Calculated properties

- YSc4N5 (C2/m), (100) surface, 9.4 Å film: GGA-PBE surface formation energy 2.76 J m-2
- ordered Mo0.75W0.25Si2 (Immm, #71): GGA-PBEsol E_form -0.57 eV per atom
- CGeSi2 (R3m, #160): LDA electronic DOS in a window of about ±0.4 eV centered on the Fermi energy 0.116 states/eV per atom
- BiSb3Se2Te4 (Pm, #6): r²SCAN+D3(BJ) hole conductivity effective mass (directional harmonic mean) 0.062 m_e
- ordered Hf0.75Zr0.25O2 (P-42m, #111), neutral vacancy on the Hf sublattice (V(Hf)) (site 2 of 2), 24-atom cell: GGA-PBEsol average outward displacement of the defect's nearest neighbors 0.064 Å, maximum change in position of a host atom 0.282 Å
- Al4N3P (Pm, #6), Si-for-N substitution (Si(N)) (site 1 of 3), under +1.5% of biaxial strain in the (001) plane (on the ordered crystal's own axes), 1 in 12: PBE+D3(BJ) (remark: doubtful: the moment doesn't fit the electron count, so bands are partly filled on this k-mesh) net μ_spin per cell 0.601 Bohr magnetons, largest local magnetic moment (spin contribution) 0.152 Bohr magnetons
- GeHfN8Si4 (Pm, #6): optB86b-vdW (remark: doubtful: it includes the strain energy of another functional's geometry) E_form -1.02 eV per atom
- (110) BiNa surface (P4/mmm, #123), 4.8 Å film: GGA-PBE surface formation energy 0.28 J m-2
- Janus SSeSn, P-for-Se substitution (P(Se)), under +0.75% of biaxial strain in the (0001) plane, 1 in 9: PBE+D3(BJ) cell length a 3.782 Å, lattice parameter c 5.687 Å, average bond length at the dopant site (3 nearest neighbors) 2.601 Å, ΔV_atom/V_atom -2.692 %
- AuNa2 (I4/mcm, #140), neutral vacancy on the Au sublattice (V(Au)), 24-atom cell: GGA-PBEsol electronic DOS in a window of about ±0.4 eV centered on the Fermi energy 0.297 states/eV per atom
- (110) B2 cesium hydride surface, 5.4 Å film: PBE+D3(BJ) ionization energy 2.80 eV
- (001) AgLi surface (I41/amd, #141), 7.5 Å film: GGA-PBE (remark: doubtful) electronic DOS in a window of about ±0.2 eV centered on the Fermi energy 0.269 states/eV per atom
- TaVP2 (Imm2), (010) surface, 9.9 Å film: r²SCAN E_vac − E_F 4.85 eV
- AgAl3 (Pm-3m, #221), neutral antisite Ag on the Al sublattice (Ag(Al)), 32-atom cell, Al-rich: GGA-PBE defect formation energy -0.46 eV
- (100) KLiS2Zn surface (I-4m2, #119), 7.8 Å film: GGA-PBEsol mean distance to the closest neighbouring atom 2.476 Å, separation of the film's two opposite outermost atomic planes 9.328 Å, shortest interatomic distance d_min 2.260 Å
- cadmium oxide (P42/mnm, #136), neutral O interstitial (O(i)), 32-atom cell, O-rich: SevenNet-l3i5+D3(BJ) (machine-learned potential) defect formation energy 0.85 eV
- (11-20) MoN2Ti surface (P-6m2, #187), 4.3 Å film: GGA-PBEsol surface formation energy 2.99 J m-2
- N6NbTa5 (Pmm2, #25), C-for-N substitution (C(N)) (site 3 of 4), 1 in 12: r²SCAN electronic DOS in a window of about ±0.4 eV centered on the Fermi energy 0.232 states/eV per atom
- MoSeTe (Cm, #8), isolated sheet, 2 layers: vdW-DF-C09 (remark: doubtful) E_vac − E_CBM 4.27 eV
- (100) ordered Cd0.2Zn0.8Se surface (I-4m2, #119), 4.0 Å film: GGA-PBE ionization energy 5.68 eV
- half-Heusler TiPtGe (F-43m), neutral Ge vacancy, 24-atom cell, from the pure elements: PET-OMat-S+D3(BJ) (machine-learned potential) defect formation energy 4.04 eV
- ordered In0.5Al1.5O3 (R3, #146), Si-for-Al substitution (Si(Al)) (site 1 of 3), 1 in 12: MACE-MPA-0+D3(BJ) (machine-learned potential) ΔE_sub 1.78 eV
- Zn3Al5 (P2/m), Sn substituting for Zn (next to 8 Al and 4 Zn), 1 in 12: r²SCAN (remark: doubtful) ΔE_sub 1.01 eV
- ordered Ga0.5Al1.5O3 (R3, #146), Sn-for-Al substitution (Sn(Al)) (site 2 of 3), 8.33% Sn: PBE+D3(BJ) (remark: doubtful) net μ_spin per cell 0.926 Bohr magnetons